DFT results

Pr2NiSn6 (space group Cmmm) by r²SCAN -> modulus of rigidity (G) 39 GPa, E 98 GPa
NaSbS2 (space group P1) by r²SCAN -> modulus of rigidity (G) 17 GPa, E 40 GPa
RhIn13Bi13 (space group R3) by r2SCAN+rVV10 -> modulus of rigidity (G) 12 GPa, E 32 GPa
UHf3C4 (space group Cmmm) by PBEsol -> modulus of rigidity (G) 158 GPa, E 389 GPa
CsTi5O8 (space group Pm) by r²SCAN -> modulus of rigidity (G) 38 GPa, E 103 GPa
Ti26Ta3Nb3N32 (space group R3m) by r²SCAN -> modulus of rigidity (G) 192 GPa, E 475 GPa
tetragonal YOCl (space group P4/nmm) by r2SCAN+rVV10 -> modulus of rigidity (G) 42 GPa, E 108 GPa
La6Pd16In7 (space group Fm-3m) by r²SCAN -> modulus of rigidity (G) 28 GPa, E 78 GPa
Cs2AgTaTe4 (space group Fddd) by r²SCAN -> modulus of rigidity (G) 6 GPa, E 15 GPa
Ti3VIr2O (space group Fd-3m) by r²SCAN -> modulus of rigidity (G) 103 GPa, E 270 GPa
YMg7 (space group Cmcm), no spin by r²SCAN -> modulus of rigidity (G) 20.7 GPa, E 53.4 GPa
MgPtGa (space group F-43m) by r²SCAN -> modulus of rigidity (G) 23 GPa, E 65 GPa
SrLuGa3S7 (space group P31c) by r2SCAN+rVV10 -> modulus of rigidity (G) 26 GPa, E 67 GPa
Ga2Cr7Te16 (space group R-3m) by r2SCAN+D4 -> modulus of rigidity (G) 13 GPa, E 36 GPa
ReB3 (space group P-6m2) by r²SCAN -> modulus of rigidity (G) 249 GPa, E 598 GPa
Co3Ga2Ge (space group Pmma) by r²SCAN -> modulus of rigidity (G) 58 GPa, E 158 GPa
beryllium sulfide (BeS) (space group Cc) by r²SCAN -> modulus of rigidity (G) 56 GPa, E 136 GPa
Ba2LaW2N6 (space group I4/mmm) by r²SCAN -> modulus of rigidity (G) 66 GPa, E 171 GPa
Bi3Al5O12 (space group Ia-3d) by r2SCAN+rVV10 -> modulus of rigidity (G) 89 GPa, E 229 GPa
Ru3Zn (space group Pbcm) by r²SCAN -> modulus of rigidity (G) 102 GPa, E 269 GPa
MnTi6SnO16 (space group Cmm2) by r2SCAN+U -> modulus of rigidity (G) 117 GPa, E 300 GPa
Zr3SnO8 (space group P-43m) by r²SCAN -> modulus of rigidity (G) 45 GPa, E 126 GPa
RbTi3N4 (space group R-3m) by PBEsol -> modulus of rigidity (G) 115 GPa, E 285 GPa
AuIn2S3Cl (space group R-3m) by r2SCAN+rVV10 -> modulus of rigidity (G) 20 GPa, E 54 GPa
W3Te3Se (space group R-3) by r2SCAN+rVV10 -> modulus of rigidity (G) 18 GPa, E 47 GPa
LuAsO3 (space group Pnma) by r²SCAN -> modulus of rigidity (G) 59 GPa, E 152 GPa
TmNi2Ge2 (space group I4/mmm) by r²SCAN -> modulus of rigidity (G) 52 GPa, E 139 GPa
Mn3AlC (space group Cmcm) by r²SCAN -> modulus of rigidity (G) 95 GPa, E 230 GPa
K2Nb6P3S6 (space group P6_3/mcm) by r²SCAN -> modulus of rigidity (G) 47 GPa, E 119 GPa
Pt3Cu2Ga2 (space group Ibam) by r²SCAN -> modulus of rigidity (G) 49 GPa, E 134 GPa
Ti3SnO8 (space group Pmma) by r2SCAN+U -> modulus of rigidity (G) 55 GPa, E 149 GPa
Cr16SiB15 (space group Amm2) by PBEsol -> modulus of rigidity (G) 213 GPa, E 519 GPa